Within TASK on r2SCAN geometries, α-Ga2O3 (R-3c) with W on 3.12% of the Ga sites (1.3×10²¹ cm⁻³) (periodic array of neutral dopants, at the undoped r2SCAN lattice, site symmetry 3, no spin-orbit coupling) (remark: not checked against measurements) is found to have a magnetic moment per impurity atom of 3 μ_B, a site-projected magnetic moment of W of 2.39 μ_B and a magnetic moment on the atoms neighboring W of 0.01 μ_B.
Within LAK on r2SCAN geometries, InGaZnO4 (R3m) with Se on 11.1% of the Ga sites (1.4×10²¹ cm⁻³) (crystal with Ga and Zn in separate layers, periodic array of neutral dopants, at the undoped r2SCAN lattice, site symmetry m, no spin-orbit coupling) (remark: not checked against measurements; another form is close in energy, and other methods may prefer it) is found to have a magnetic moment per impurity atom of 1 μ_B, a site-projected magnetic moment of Se of 0.44 μ_B and a magnetic moment on the atoms neighboring Se of 0.27 μ_B.
C-substituted AlAs (F-43m, 3.12% C occupancy on the Al site, 6.8×10²⁰ cm⁻³) (periodically doped with neutral impurities, r2SCAN cell parameters from before doping, excluding SOC) was studied in TASK on r2SCAN geometries (remark: not checked against measurements), where its magnetic moment per impurity atom equals 0.93 μ_B, its site-projected magnetic moment of C equals 0.15 μ_B and its magnetic moment on the atoms neighboring C equals 0.18 μ_B.
Within HSE06 on r2SCAN geometries, bulk SnO2 (P42/mnm) in which V substitutes for 4.17 mol% of the Sn (dopant density 1.1×10²¹ cm⁻³) (periodically doped with neutral impurities, r2SCAN cell parameters from before doping, excluding SOC) (remark: not checked against measurements) is found to have a magnetic moment per impurity atom of 1 μ_B, a site-projected magnetic moment of V of 1.01 μ_B and a magnetic moment on the atoms neighboring V of -0.10 μ_B.